Calculated properties

BaTl₂Sb (space group P4mm)
functional: r2SCAN+rVV10
imaginary part of the dielectric constant due to interband transitions at 0.5 eV: 0.03
imaginary part of the dielectric constant due to interband transitions at 0.75 eV: 0.27
imaginary part of the dielectric constant due to interband transitions at 1 eV: 2.5
imaginary part of the dielectric constant due to interband transitions at 1.25 eV: 10
imaginary part of the dielectric constant due to interband transitions at 1.5 eV: 24
imaginary part of the dielectric constant due to interband transitions at 2 eV: 20

AuSnF (space group C2)
functional: r²SCAN
theoretical fundamental gap including spin–orbit effects: 0.00 eV